YCr2Si2 [I4/mmm] was studied in r2SCAN meta-GGA, where its unscreened Drude plasma energy equals 3.10 eV, its minimum Drude plasma frequency over polarization directions equals 2.65 eV, its position of the lowest plasmon resonance equals 17.23 eV, its solar absorptivity of the opaque material equals 51 %, its light transmittance τ<sub>v</sub> of a 10 nm layer equals 24 % and its hyperbolic spectral bandwidth Δ(ħω) equals 0.00 eV.
Ca<sub>4</sub>AgInN<sub>2</sub> [Amm2, No. 38] was studied in r2SCAN meta-GGA, where its unscreened Drude plasma energy equals 2.32 eV, its minimum Drude plasma frequency over polarization directions equals 0.74 eV, its position of the lowest plasmon resonance equals 10.80 eV, its solar absorptivity of the opaque material equals 53 %, its light transmittance τ<sub>v</sub> of a 10 nm layer equals 41 % and its hyperbolic spectral bandwidth Δ(ħω) equals 0.28 eV.
Within r2SCAN meta-GGA, LaRuP<sub>2</sub> [P2<sub>1</sub>/m, No. 11] is found to have an unscreened Drude plasma energy of 2.68 eV, a minimum Drude plasma frequency over polarization directions of 1.82 eV, a position of the lowest plasmon resonance of 16.11 eV, a solar absorptivity of the opaque material of 53 %, a light transmittance τ<sub>v</sub> of a 10 nm layer of 29 % and a hyperbolic spectral bandwidth Δ(ħω) of 0.00 eV.
Mg4MnTa3N8 [R-3m] was studied in r2SCAN meta-GGA, where its unscreened Drude plasma energy equals 3.54 eV, its minimum Drude plasma frequency over polarization directions equals 2.64 eV, its position of the lowest plasmon resonance equals 21.70 eV, its solar absorptivity of the opaque material equals 66 %, its light transmittance τ<sub>v</sub> of a 10 nm layer equals 69 % and its hyperbolic spectral bandwidth Δ(ħω) equals 0.17 eV.
Within r2SCAN meta-GGA, Sr<sub>2</sub>ScIr<sub>4</sub>Ge<sub>3</sub> [P-4m2, No. 115] is found to have an unscreened Drude plasma energy of 3.28 eV, a minimum Drude plasma frequency over polarization directions of 2.88 eV, a position of the lowest plasmon resonance of 14.79 eV, a solar absorptivity of the opaque material of 51 %, a light transmittance τ<sub>v</sub> of a 10 nm layer of 32 % and a hyperbolic spectral bandwidth Δ(ħω) of 0.00 eV.
Within r2SCAN meta-GGA, SrAu<sub>2</sub>Ga<sub>2</sub> [I4/mmm, No. 139] is found to have an unscreened Drude plasma energy of 5.91 eV, a minimum Drude plasma frequency over polarization directions of 5.86 eV, a position of the lowest plasmon resonance of 11.39 eV, a plasmonic figure of merit −ε′/ε″ at 633 nm of 0.93, a solar absorptivity of the opaque material of 29 % and a light transmittance τ<sub>v</sub> of a 10 nm layer of 30 %.
MoPt<sub>3</sub>Si<sub>4</sub> [Pnma, No. 62] was studied in r2SCAN meta-GGA, where its unscreened Drude plasma energy equals 3.19 eV, its minimum Drude plasma frequency over polarization directions equals 2.22 eV, its position of the lowest plasmon resonance equals 21.19 eV, its solar absorptivity of the opaque material equals 54 %, its light transmittance τ<sub>v</sub> of a 10 nm layer equals 28 % and its hyperbolic spectral bandwidth Δ(ħω) equals 0.00 eV.
Within r2SCAN meta-GGA, Nb<sub>3</sub>W<sub>3</sub>Mo<sub>2</sub> [Immm, No. 71] is found to have an unscreened Drude plasma energy of 7.36 eV, a minimum Drude plasma frequency over polarization directions of 6.84 eV, a position of the lowest plasmon resonance of 10.86 eV, a plasmonic figure of merit −ε′/ε″ at 633 nm of 0.16, a solar absorptivity of the opaque material of 34 % and a light transmittance τ<sub>v</sub> of a 10 nm layer of 19 %.